DFT results

When SiO2 in P6222 (-1.2% uniaxial strain along [0001]) is calculated with non-SCC DFTB (tight binding), the strain energy Es is 0.557 meV per atom and the uniaxial stress (tension positive) is -1.128 GPa. When MnFe6Co in P4/mmm (-1.5% uniaxial strain along [001]) is calculated with MEAM (force field), the strain energy Es is 1.141 meV per atom and the uniaxial stress (tension positive) is -2.107 GPa. We ran PBEsol on La2FeRhGe4 in No. 38 (+1.5% (010) biaxial strain, out-of-plane dimension fixed) and found that its strain energy Es is 6.052 meV per atom and its average of the two in-plane principal stresses (tension taken as positive) is 3.397 GPa. We ran PBEsol on RbReO4 in I41/a (+3% biaxial strain in the (100) plane) and found that its strain energy Es is 2.762 meV per atom and its average of the two in-plane principal stresses (tension taken as positive) is 0.763 GPa. We ran r2SCAN+rVV10 on NbCoCu4 in F-43m (+3% biaxial strain in the (001) plane, other dimensions held) and found that its strain energy Es is 28.93 meV per atom and its average of the two in-plane principal stresses (tension taken as positive) is 11.78 GPa. When ZnTe (zinc telluride) in No. 186 ((0001) in-plane biaxial strain of +1%) is calculated with bond-order (force field), the strain energy Es is 1.639 meV per atom and the average of the two in-plane principal stresses (tension taken as positive) is 0.937 GPa. When MgAl10O16 in No. 160 (+0.8% uniaxial deformation along [1-100]) is calculated with rigid-ion Morse (force field), the strain energy Es is 0.497 meV per atom and the uniaxial stress (tension positive) is 2.217 GPa. We ran optB88-vdW on 3R graphite (carbon) (uniaxial ε_[11-20] = +1.5%, ε⊥ = 0) and found that its strain energy Es is 6.122 meV per atom and its uniaxial stress (tension positive) is 14.73 GPa. When α-magnesium sesquicarbide ((001) in-plane biaxial strain of +2%) is calculated with PBEsol, the strain energy Es is 6.114 meV per atom and the average of the two in-plane principal stresses (tension taken as positive) is 3.972 GPa. When GeSi2 in No. 164 (+2.4% (0001) biaxial strain, out-of-plane dimension fixed) is calculated with PBEsol, the strain energy Es is 15.78 meV per atom and the average of the two in-plane principal stresses (tension taken as positive) is 4.784 GPa. When PdSn3 in No. 59 ((001) in-plane biaxial strain of +0.5%) is calculated with PBEsol, the strain energy Es is 0.200 meV per atom and the average of the two in-plane principal stresses (tension taken as positive) is 0.349 GPa. When N-Nb2O5 in C2/m (-3.6% biaxial strain in the (001) plane) is calculated with r2SCAN (remark: doubtful: the cell isn't fully relaxed), the strain energy Es is 44.41 meV per atom and the average of the two in-plane principal stresses (tension taken as positive) is -13.76 GPa. When L12 TiPt3 in Pm-3m (-1% uniaxial strain along [110]) is calculated with PET-OMAD-S (machine-learned potential), the strain energy Es is 1.501 meV per atom and the uniaxial stress (tension positive) is -3.339 GPa. When Sn3Zr2SSe9 in P3m1 (+1.5% uniaxial strain along [11-20]) is calculated with r2SCAN+D3(BJ), the strain energy Es is 1.824 meV per atom and the uniaxial stress (tension positive) is 1.532 GPa. We ran rev-vdW-DF2 on ZnIn2Se4 (zinc indium selenide) in No. 160 ((0001) in-plane biaxial strain of +1%) and found that its strain energy Es is 1.466 meV per atom and its average of the two in-plane principal stresses (tension taken as positive) is 0.917 GPa. When Sc9Al3N2 in P-3m1 (+3% biaxial strain in the (0001) plane, other dimensions held) is calculated with MACE-MPA-0 (machine-learned potential), the strain energy Es is 20.79 meV per atom and the average of the two in-plane principal stresses (tension taken as positive) is 5.576 GPa.